First-principles data

DFT-r2SCAN run on Mg at the Σ5 (310)[001] symmetric tilt grain boundary in fcc Al, substituting for Al 2.4 Å from the boundary plane, one solute atom per 1.01 nm² (remark: this method missed its lab check) finished: segregation energy from a substitutional site in bulk Al (negative if bound) = -0.05 eV